Simulation summary

Crystal; Space group; Case; Method; Remark; Result
Ti6CN2; P42/mnm; (001) surface, 4.6 Å film; DFT-PBEsol; -; surface energy σ 2.92 J m⁻²
(100)-oriented Ga2AlNP2 surface; I-4m2; 7.3 Å film; DFT-PBEsol; -; electron affinity 4.53 eV
Fe6BSi2; P31m; neutral Fe-on-Si antisite, 27-atom cell, from the pure elements; DFT-PBEsol; doubtful; formation energy 1.84 eV
MnAu5Ni6; Pmm2; -; DFT-r2SCAN; -; net spin moment 0.59 μB/atom